Simulation summary

r2SCAN-D4//ωB97X-D3(BJ) predicts that gaseous CoCp(PF3) (name: (cyclopentadienyl)(trifluorophosphine)cobalt) (remark: not checked against measurements) has an ionization energy without geometry relaxation of 7.59 eV, a vertical electron affinity of 0.66 eV, an EA_adiab of 1.25 eV and a VDE of the anion of 2.02 eV. r2SCAN predicts that the V_N–B complex in V$_{2}$N in P$\bar{3}$1m (the lowest of the inequivalent N sites, B next to 6 V) has a B vibrational energy ħω (lowest of three modes, frozen host lattice) of 85 meV, a second-lowest of the three local vibrational mode energies of B (host atoms fixed) of 89 meV and a vibrational quantum hν of B in a rigid host (stiffest of three modes) of 89 meV. r2SCAN gives a Zn atom (bonded to 4 O; 2.65 Å from the defect) at an O vacancy (charge 0; the missing O was bonded to 1 Ga and 3 Zn; nearest metals Zn at 1.5 Å, Ga at 1.6 Å, Zn at 2.0 Å, Zn at 2.7 Å and Zn at 3.5 Å) in non-crystalline In–Ga–Zn oxide with [In]:[Ga]:[Zn] = 1:3:6 (remark: such values missed their lab check; a learned potential made the glass; the sign means little, as η is near 1) a nuclear quadrupole coupling constant C_Q of ⁶⁷Zn of 29.5 MHz and a quadrupole asymmetry parameter η of 0.93. RPBE//rev-vdW-DF2 gives breakdown of CoH(PF$_{3}$) already adsorbed on Co/Si-terminated CoSi$_{2}$(110) into CoH* and PF$_{3}$* a forward activation barrier from the adsorbed reactant of 0.46 eV. HSE06 on r2SCAN geometries predicts that an In atom (bonded to 5 O; 3.43 Å from the defect) at interstitial H (charge -1; as H on metal; nearest metals In at 1.9 Å, In at 2.7 Å, In at 2.9 Å, In at 3.1 Å and In at 3.2 Å) in In$_{2}$O$_{3}$ in the amorphous phase (remark: such values missed their lab check, which had only other elements; a learned potential made the glass; usually not the lowest form at this charge) has a C_Q(¹¹⁵In) of -169 MHz. r2SCAN gives an O atom (bonded to 2 In and 2 Zn; 3.30 Å from the defect) at an O vacancy (charge 0; the missing O was bonded to 1 In and 2 Zn; nearest metals Zn at 1.6 Å, Zn at 1.6 Å, In at 1.9 Å, Zn at 3.3 Å and Zn at 3.4 Å) in amorphous ternary oxide containing indium and zinc in a mole ratio of 1 to 2 (remark: not checked against measurements; a learned potential made the glass; with the core hole its sign may differ) an initial-state oxygen 1s core-electron binding energy minus its mean value in the film without defects of 0.33 eV and an initial-state ΔBE(O 1s) vs. the same atom without the defect of 0.01 eV. one-shot HSE06 on r2SCAN+rVV10 orbitals and geometries gives a free-standing (101) slab of polar orthorhombic (Pca21) HfO$_{2}$ with 8 cation layers (polar axis c, with 1 × (O added as a peroxide) on each face per 36 Å² cell) (remark: not checked against measurements; it may have no barrier to the lower form; only metastable; the k-mesh can miss a band edge) a depth of the bulk conduction band minimum below the vacuum level of the positive polar face of 0.74 eV. r2SCAN predicts that a nearest-neighbor Si$_\text{Zr}$–N$_\text{O}$ pair in monoclinic ZrO$_{2}$ in P2$_{1}$/c (charge -1, at a 4-fold site of O, C1 symmetry, local vibrational mode: the highest of 3, mainly a stretch of O-Si) (remark: its lab check passed, but had no case like this) has a change in harmonic wavenumber when the defect's silicon-28 atom is replaced by silicon-30 of -7.9 cm^-1. r2SCAN gives interstitial Co atom at a coherent twin interface on the (111) plane of Ge in Fd$\bar{3}$m (charge +1) a net atomic charge of Co from Bader analysis, lowest-energy site in the fault of 0.20 e, a nearest-neighbor distance of Co at the most stable fault site of 2.315 Å, a net atomic charge of Co from Bader analysis, far from the fault of 0.37 e and a distance between Co and its closest neighboring atom, far from the fault of 2.516 Å. r2SCAN gives migration of the Nb interstitial in TiN in Fm$\bar{3}$m (remark: not checked against measurements; a lower path may be missing) a migration energy for three-dimensional diffusion of 1.96 eV and a solution energy at the highest saddle point, relative to bulk Nb of 12.36 eV. r2SCAN+rVV10 predicts that the ligand transfer O* + CH3COCl → O-CO(CH3)* + Cl*, which hands Cl to a top Mo atom (originally bonded to 6 O) on bare (010) surface of α-MoO$_{3}$ (1.29 nm² cell) (remark: the slab may be too thin) has a r(Cl-Mo) at the TS, bond formed of 2.67 Å, a r(C-O) at the TS, bond formed of 1.91 Å, a carbon-chlorine distance in the transition-state geometry, for the bond that breaks of 2.35 Å and a lower bound for the TS imaginary mode (magnitude) of 259 cm^-1. r2SCAN + dilute-defect thermodynamics gives Al$_{6}$Re in Cmcm (0.2 at.% excess Re) (remark: this method missed its lab check on diffusion in compounds) an E$_{a}$^eff (V_Al, a axis, 300 °C), formation + migration of 1.78 eV and an effective activation energy for Al interstitial-mediated diffusion along the a axis at 300 °C (formation + migration) of 2.22 eV. PBEsol gives a single Al adatom at an A step (with a square microfacet) of Pd(111) (remark: the same calculation in r2SCAN+rVV10 missed its lab check on metal adatoms; the adatom is metastable, as it's lower once it enters or rearranges the surface) an E$_{ad}$ at the lower side of the step edge (isolated-atom reference, negative = stable) of -6.148 eV. r2SCAN+rVV10//rev-vdW-DF2 gives CH$_{3}$CCCCH$_{2}$(ads) on (Al,Rh)-terminated RhAl(110) with AlCl(ads) already present at 4.9 nm⁻² (1.01 nm² cell) (remark: the same calculation in rev-vdW-DF2 missed its lab check on clean surfaces; an adsorbed state may be short-lived) a formation energy w.r.t. CH$_{4}$(g) + H$_{2}$(g) of 7.26 eV and a change in adsorption energy relative to the clean surface (positive = weaker binding) of 0.84 eV. DD-PBE0 on r2SCAN geometries gives an excess Ir atom in non-crystalline Na$_{2}$Si$_{2}$O$_{5}$ (charge 0, mean over cells) (remark: not checked against measurements; a learned potential made the glass) an E$_{m}$ (10 Å, from lowest-energy site) of 2.57 eV. r2SCAN on r2SCAN+rVV10 geometries gives the reaction Si-H + H2 → Si-H + H2 of one molecule with one Si-H bond in Si-rich a-SiN:H with 13 at.% H (Si$_{52}$N$_{56}$H$_{16}$ model) (mean over 3 typical bonds) (remark: the same calculation in r2SCAN+rVV10 missed its lab check on reaction energies; the glass is a bond-switching model; an exchange, so it measures only a rearrangement of the glass) an overall reaction energy from the separated molecule and glass to the reacted glass and gaseous by-product (negative if exothermic) of 0.00 eV. r2SCAN predicts that an O vacancy with added H near the interface of amorphous ZrO2 on amorphous Al2O3 (1.8 Å into the amorphous ZrO2 from interface 1) (remark: one site in one model; the passivant doesn't stay bonded at the defect; its depth differs with its charge; the same calculation in HSE06 missed its lab check) has a +3/+1 CTL referenced to the VBM of amorphous ZrO$_{2}$ of 2.19 eV. PBEsol gives the point defect Ag$_\text{i}$ in zircon-type HfSiO$_{4}$ (in the lowest form on its migration path) (remark: a rival form or path lies close; not checked against measurements) an Ω$_{rel}$ at q = 0 of 13.0 Å³. HSE06 on r2SCAN geometries predicts that an O atom (bonded to 4 In; 2.94 Å from the defect) at an O vacancy (charge +2; the missing O was bonded to 4 In; nearest metals In at 2.3 Å, In at 2.7 Å, In at 2.7 Å, In at 2.9 Å and In at 3.5 Å) in amorphous ternary oxide containing indium and zinc in a mole ratio of 5 to 1 (remark: such values missed their lab check; a learned potential made the glass; includes a lasting rearrangement of the glass) has a ¹⁷O NMR quadrupolar coupling parameter C_Q of 2.03 MHz. r2SCAN ΔSCF on r2SCAN+rVV10 geometries gives a C atom (in a molecule with no bond to the surface; bonded to 3 H and C; one of 4 alike) of intact adsorbed Hf(NEtMe)4 on hydroxylated α-Al$_{2}$O$_{3}$(0001) slab carrying 15.3 bridging OH groups per square nanometer of surface (coverage 0.73 per nm²) (remark: not checked against measurements) a carbon 1s core-electron binding energy shift (ΔCEBE) from the C site with 3 H and one C as bonded neighbours in an isolated TEMAH molecule of -0.39 eV, a C 1s initial-state shift with respect to C bound to 3 H and C in the gas-phase Hf(NEtMe)4 molecule of 0.16 eV and a final-state part of the C 1s binding-energy shift vs. C bonded to 3 H and C in gas-phase Hf(NEtMe)4 of -0.55 eV. PBEsol ΔSCF on HSE06 geometries gives a Ga atom (bonded to 3 N at 1.97 to 2.07 Å and 1 Ga at 2.76 Å; 1.8 Å from the defect's centre; 4.1 Å into the GaN from the interface at the N face (000-1) of GaN) at an N vacancy (charge -1; 3.3 Å into the GaN from the interface at the N face (000-1) of GaN) in a stack of Si$_{3}$N$_{4}$/GaN structure with polar interfaces (remark: atoms' shifts narrowly missed their lab check; one small model of the interface) a Ga 2p core-level shift relative to the mean binding energy inside defect-free GaN of -0.56 eV, a Ga 2p ΔBE (initial-state part, ref. mean BE inside GaN without the defect) of -0.07 eV and a screening contribution to the Ga 2p core-level shift, referenced to the average inside the GaN without the defect of -0.49 eV. PBEsol predicts that the band of the Si-O stretch of OH bonded to Si (the higher in wavenumber of 2 such; one mode per cell) at the reacting site after the step Zn-O-H* + Hf(NMe2)4 → Zn-O-Hf(NMe2)3* + HNMe2 (earlier: ZnMe2 binds at O-H and loses Me as CH4, then H2O replaces the grafted group's Me with OH, releasing CH4) on α-cristobalite SiO2(101) with 4.9 single silanols per nm² (1.6 nm² cell) (remark: such values missed their lab check in r2SCAN+rVV10; the product may have lower forms) has a harmonic frequency of 978 cm^-1. RPBE on r2SCAN geometries gives Cd migration by the vacancy mechanism in Ti in P63/mmc (on Ti's site, paired with a vacancy of Ti) (remark: the same calculation in r2SCAN missed its lab check on differences between solutes; a structure wasn't relaxed in its final electronic state) an activation energy for diffusion including vacancy formation, thermal equilibrium vacancies of 2.60 eV and a Q at fixed vacancy concentration of 0.51 eV. binary-encounter-Bethe (BEB) theory on Hartree-Fock orbitals with an ωB97M-V threshold predicts that gaseous MgH(NMe2) (name: (dimethylamido)hydridomagnesium) (remark: this method missed its lab check) has a maximum total electron-impact ionization cross section of 11.6 Å².